Calculated properties

1. orthorhombic V2TiO5 [Cmcm]: DFT (PBEsol) DOS within ~0.4 eV of EF 0.676 states/eV per atom, spin polarization near EF 91.21 %, maximum atom-resolved spin moment 1.438 μB
2. Hf6PtSe2 [P31m], I substituting for Se, 1 in 12: hybrid DFT (HSE06) DOS within ~0.4 eV of EF 0.452 states/eV per atom
3. monoclinic Hf3Co2Ni4Si6 [C2/m]: OFR2 DOS within ~0.4 eV of EF 0.516 states/eV per atom, spin polarization near EF -9.41 %, maximum atom-resolved spin moment 0.731 μB
4. NbMoS2Se2, P(S) center (next to 1 Mo and 2 Nb) in a sheet, substitution level 1/12: DFT (PBEsol) DOS within ~0.4 eV of EF 0.522 states/eV per atom
5. Ni2Cu7 [P-62m], Pd substituting for Cu (13-fold site), 14.3% Pd: DFT (PBEsol) DOS within ~0.4 eV of EF 0.757 states/eV per atom
6. tetragonal Cs2TaClBr5 [I4mm], Bi(Ta) center, substitution level 1/4: DFT (r2SCAN) DOS within ~0.4 eV of EF 0.619 states/eV per atom
7. orthorhombic BaCu2Si [Pmmn], Si(i)× center, supercell of 32 atoms: DFT (PBEsol) DOS within ~0.4 eV of EF 0.474 states/eV per atom
8. RhIrAl4 [P4/mmm], Ni substituting for Rh, 1 in 4: DFT (PBEsol) DOS within ~0.4 eV of EF 0.354 states/eV per atom
9. hexagonal SrHf3N4 [P6_3/mmc], O(N) center (6-fold site), substitution level 1/24: r²SCAN+rVV10 DOS within ~0.4 eV of EF 0.214 states/eV per atom
10. tetragonal Ag3CuIn8 [P422]: DFT (r2SCAN) DOS within ~0.4 eV of EF 0.359 states/eV per atom
11. cubic Cs2AgPbCl6 [Fm-3m]: rev-vdW-DF2 DOS within ~0.4 eV of EF 0.154 states/eV per atom
12. trigonal ordered Zr0.75Ti0.25As [P3m1], V(Ti)× center, supercell of 32 atoms: DFT (PBEsol) DOS within ~0.4 eV of EF 0.425 states/eV per atom
13. orthorhombic Pt2Cu3Zn3 [Pmmm], Cu(Pt)× center, supercell of 32 atoms: DFT (PBEsol) DOS within ~0.4 eV of EF 0.315 states/eV per atom
14. ScPt5P [P4/mmm], neutral Pt vacancy (12-fold site), 28-atom cell: DFT (r2SCAN) DOS within ~0.4 eV of EF 0.239 states/eV per atom
15. orthorhombic Zr2RhCo [Cmcm]: DFT (PBEsol) DOS within ~0.4 eV of EF 0.677 states/eV per atom, G_VRH 51.67 GPa, Hill-averaged Young's modulus 140.6 GPa, Γ-point frequency of the computational cell's topmost phonon branch 236.7 cm-1, Poisson's ratio νH in the Hill approximation 0.360, vL (polycrystal) 5.271 km/s
16. monoclinic Ca3Pt6PdB2 [C2/m]: r²SCAN+SOC DOS within ~0.4 eV of EF 0.258 states/eV per atom
17. rhombohedral CoSe [R3m], Bi(Se) center, substitution level 1/15: r²SCAN+SOC DOS within ~0.4 eV of EF 0.678 states/eV per atom
18. Heusler FeCo2Ge [Fm-3m], Cu(Fe) center, substitution level 1/8: DFT (r2SCAN) DOS within ~0.4 eV of EF 0.281 states/eV per atom, net spin magnetic moment per cell 41.01 μB, maximum atom-resolved spin moment 3.075 μB
19. tetragonal La12AgAl3 [P4/mmm]: hybrid DFT (HSE06) DOS within ~0.4 eV of EF 1.020 states/eV per atom
20. Hf2TaSSe5, 2D sheet: DFT (r2SCAN) DOS within ~0.4 eV of EF 0.336 states/eV per atom
21. hexagonal Sr5Al5Sn [P-6m2], Pb(Al) center (3-fold site), substitution level 1/20: optB88-vdW DOS within ~0.4 eV of EF 0.371 states/eV per atom
22. monoclinic Au6Sn2Bi [C2/c]: hybrid DFT (HSE06) DOS within ~0.4 eV of EF 0.311 states/eV per atom
23. rhombohedral Ag3Cu7 [R-3m]: DFT (r2SCAN) DOS within ~0.4 eV of EF 0.277 states/eV per atom
24. cubic ordered W0.25Mo0.75 [Pm-3n], W(Mo)× center, supercell of 32 atoms: HISS DOS within ~0.4 eV of EF 0.341 states/eV per atom
25. tetragonal Sc3Ni2Ga [P4/mmm], Co(Ni) center, substitution level 1/8: DFT-LDA DOS within ~0.4 eV of EF 0.693 states/eV per atom
26. trigonal Hf6NO [P-31c], S(N) center, substitution level 1/4: MVS DOS within ~0.4 eV of EF 0.439 states/eV per atom
27. trigonal La2Pd3NiGa2 [P3m1], Hf(La) center (14-fold site), substitution level 1/8: DFT (PBEsol) DOS within ~0.4 eV of EF 0.573 states/eV per atom
28. CaYNi2As2 [P-3m1], Zr substituting for Ca, 1 in 4: DFT-LDA DOS within ~0.4 eV of EF 0.511 states/eV per atom
29. tetragonal Y2AgGe2 [P4/mbm], Si(Ge) center, substitution level 1/12: hybrid DFT (HSE06) DOS within ~0.4 eV of EF 0.348 states/eV per atom
30. rhombohedral ordered SrMg0.5Zn0.5 [R3m], Ca(Mg) center, substitution level 1/7: rev-vdW-DF2 DOS within ~0.4 eV of EF 0.945 states/eV per atom
31. tetragonal Sr2AuCu3Sn4 [P-4m2], V(Sn)× center (site 1 of 3), supercell of 30 atoms: r²SCAN+SOC DOS within ~0.4 eV of EF 0.403 states/eV per atom
32. tetragonal LaFeIrSi2 [I-4m2]: hybrid DFT (HSE06) DOS within ~0.4 eV of EF 0.351 states/eV per atom